formula  symmetry  case  theory  remark  result
Ga2 Se1 Y2  R-3m  biaxial ε_∥ = -3%, (0001) plane  PET-MAD-S 1.6 (machine-learned potential)  -  strain-induced change in total energy 22.19 meV/atom; half-trace of the in-plane stress tensor (compression negative) -5.379 GPa
C3 Si2  Imm2  at a pressure of 2 GPa  rev-vdW-DF2  -  computed energy band gap 0.00 eV
Ca2 Ge1 O4  I4/mmm  at a pressure of 16 GPa  DFT-HSE06  -  single-crystal elastic constant C33 419.1 GPa; single-crystal elastic constant C44 103.5 GPa; Hill-averaged Poisson ratio 0.278; polycrystalline longitudinal sound velocity 8.887 km s⁻¹; v_t (polycrystal) 4.928 km s⁻¹; θ_D from the mean sound velocity 741.5 K
C14H14Cl2N2OZn  P-1  at a pressure of 2 GPa  rVV10  doubtful: the cell isn't fully relaxed  computed lowest direct bandgap 1.741 eV
Fe5 Si1 Zn4  P4/mmm  -  BEEF-vdW  -  net magnetization 0.89 μ_B/atom
Se2 V1  P-3m1  FM ordering  AM05+SOC  -  density of states within about 0.4 eV of the Fermi energy 0.682 states/eV per atom; highest spin magnetic moment among all atomic sites 0.002 μB
Ag1 Ba1 O4 Sb1  P-42c  -  PBEsol+D3  doubtful: it includes the strain energy of another functional's geometry  E_form -1.37 eV per atom
CH4N2Se  P-421m  +1% biaxial strain in the (001) plane  r2SCAN+D3(BJ)  doubtful: the result may have an error that comes from the set-up or the analysis  electron effective mass m* 1.84 m_e
PtCu6  R-3  -  DFT-HSE06  -  V/N 12.5 Å³ per atom
Ge1 O1 Pt1  Pca21  -  MACE-MPA-0 (machine-learned potential)  -  E_form -0.78 eV per atom
Ir1 Rh3 Ta12  Fm-3  -  OFR2  -  density of states within about 0.4 eV of the Fermi energy 0.618 states/eV per atom
Eu1 Ge3 Ni1  I4mm  -  DFT-PBEsol  doubtful: the average over energy may be far from the value at the Fermi level itself, and can even change the other way  density of states within about 0.2 eV of the Fermi energy 0.664 states/eV per atom; near-E_F spin polarization 50.42 %
O4 S3 Y4  Amm2  at a pressure of 1.5 GPa  DFT-PBEsol  -  V/N 16.2 Å³ per atom
Ni3 Pd1  I4/mmm  -  EAM (force field)  without LO-TO splitting  maximum zone-center phonon frequency (no LO-TO splitting) 280 cm⁻¹
CrAu3  Pm-3m  -  DFT-PBEsol  without LO-TO splitting  maximum zone-center phonon frequency (no LO-TO splitting) 185 cm⁻¹
Se3 Sn4 Ta4 Te1  I4mm  biaxial ε_∥ = +1%, (001) plane  AM05  -  density of states within about 0.4 eV of the Fermi energy 0.425 states/eV per atom
F6 Ge1 Li2  R3  -  PET-MAD-S 1.6 (machine-learned potential)  -  polycrystalline shear modulus in the Voigt-Reuss-Hill approximation 26.18 GPa; Young's modulus (Voigt–Reuss–Hill average) 64.74 GPa; single-crystal elastic constant C11 92.70 GPa; single-crystal elastic constant C12 25.27 GPa; single-crystal elastic constant C13 18.79 GPa; single-crystal elastic constant C33 64.44 GPa
In5 Ru1 Y1  P4/mmm  -  DFT-r2SCAN  -  V/N 22.9 Å³ per atom
Si  Pm-3m  biaxial ε_∥ = +0.75%, (001) plane  DFT (LDA)  -  density of states within about 0.2 eV of the Fermi energy 0.433 states/eV per atom; average v_F 13.13 10⁵ m/s
Pb5 S1 Se2 Te2  Imm2  [010] axis strained uniaxially by +1%  PET-OMAD-S (machine-learned potential)  -  strain-induced change in total energy 1.052 meV/atom; σ_uniaxial (tensile > 0) 1.105 GPa
Pt2 Se5 Te1 V1  P3m1  -  DFT (LDA)  -  net magnetization 0.14 μ_B/atom
Mg2 Mn2 S3 Se1  Cm  [001] axis strained uniaxially by +2%  DFT-PBEsol  -  V/N 22.2 Å³ per atom
Al1 Cu2 Ga5 Gd2  Amm2  -  PET-OMat-S (machine-learned potential)  -  polycrystalline shear modulus in the Voigt-Reuss-Hill approximation 40.36 GPa; Young's modulus (Voigt–Reuss–Hill average) 103.0 GPa; Hill-averaged Poisson ratio 0.276; polycrystalline longitudinal sound velocity 4.213 km s⁻¹; v_t (polycrystal) 2.342 km s⁻¹; θ_D from the mean sound velocity 293.9 K
C4H4TlI3N2  P-1  [010] axis strained uniaxially by -0.75%  r2SCAN+D3(BJ)  doubtful  electron effective mass m* 1.79 m_e
Mo1 Se3 Sr1  Pm-3m  -  rMS-RPBEl  -  E_form -0.62 eV per atom
Ge2 Pd3 Ru1 Si2  P4mm  +1.5% biaxial strain parallel to (001), zero out-of-plane strain  MACE-MPA-0 (machine-learned potential)  -  strain-induced change in total energy 5.586 meV/atom; half-trace of the in-plane stress tensor (compression negative) 3.852 GPa
Ge1 O4 Sn1  I-4m2  -  OFR2  -  computed energy band gap 1.36 eV
Au2 Mg3 Pt1  P4/mmm  -  PET-OMAD-S (machine-learned potential)  without LO-TO splitting  maximum zone-center phonon frequency (no LO-TO splitting) 284 cm⁻¹
wolframite-type InVO4  P2/c  -  r2SCAN0  -  computed energy band gap 4.04 eV
Ru4 Sb1 Ti3  R-3m  -  SevenNet-0 (machine-learned potential)  -  single-crystal elastic constant C44 42.88 GPa; Hill-averaged Poisson ratio 0.395; polycrystalline longitudinal sound velocity 5.394 km s⁻¹; v_t (polycrystal) 2.243 km s⁻¹; θ_D from the mean sound velocity 305.4 K
CoNi2Cu3Sn6  P3m1  -  MACE-MPA-0 (machine-learned potential)  -  lowest q = 0 optical phonon frequency ν_opt (minus sign if imaginary) 46.96 cm⁻¹
RbZn2Br5  C2  -  DFT-HSE06  -  computed energy band gap 4.71 eV